Computed values

compound & case & theory & remark & lg(A/s⁻¹) for the forward reaction of the adsorbed reactant, T = 250 °C & log10 of the surface reaction rate constant relative to the adsorbed state, k in s⁻¹, T = 250 °C \\
\hline
OH-terminated amorphous HfO$_2$ (6.7 OH nm⁻²) & reaction C3H9Si* + H2O → C3H10OSi + H* at a full inhibitor layer of chlorotrimethylsilane (bound by SiMe3Cl + H* → SiC3H9* + HCl; 2.5 per nm²), 1.19 nm² supercell, gas pressure 10 Pa & transition-state theory on r2SCAN+rVV10 & this method missed its lab check on layers' densities and losses; one patch of a glass that a learned potential made; with estimated vibrations & 12.4 & -7.5 \\